An O atom (bonded to 2 In and 2 Zn; 3.09 Å from the defect) at an O vacancy holding one H (charge -1; as H on metal; the missing O was bonded to 5 Zn; nearest metals Zn at 1.8 Å, Zn at 1.9 Å, Zn at 2.1 Å, Zn at 2.2 Å and Zn at 2.3 Å) in amorphous In-Zn oxide (In:Zn = 1:2) was studied in DFT-r2SCAN (remark: not checked against measurements; a learned potential made the glass; it may ionize in a larger cell; metals trap two of the electrons, and in HSE06 such forms are almost never as stable as charge +1; without the cell's charged background, about 0.2 eV higher per unit of positive charge; with the core hole its sign may differ), where its initial-state O 1s binding-energy shift (relative to its element's mean in the defect-free film) equals -0.41 eV and its initial-state O 1s binding-energy shift (relative to the same atom without the defect) equals -0.07 eV.
WSi$_2$ (C11b) (211) twin boundary with Al on Si sites (1 solute atom per 0.85 nm²) was studied in RPBE (remark: not checked against measurements), where its segregation energy from a substitutional site in bulk WSi2 (negative if bound) (most stable site) equals -0.46 eV.
ZnO (zinc monoxide) (#186) (wurtzite, (0001)[1$\bar{1}$00] shear under constant 2 GPa hydrostatic tension, other stress components relaxed, stress and strain relative to the hydrostatic state) was studied in DFT-r2SCAN, where its strain normal to the plane (at 36.8% shear strain) equals 0.3 % and its strain normal to the plane (at 38.5% shear strain) equals 0.4 %.
I trapped at a vacancy of Al in RhAl (rhodium aluminide) (#221) (8 Rh and 6 Al around I, counting Al vacancy formation relative to pure Al, I supplied by HI with loss of H$_2$) was studied in RPBE on rescaled r2SCAN geometries (remark: not checked against measurements), where its solution energy (without zero-point energy) equals 6.50 eV and its solution energy (with zero-point energy from r2SCAN) equals 6.52 eV.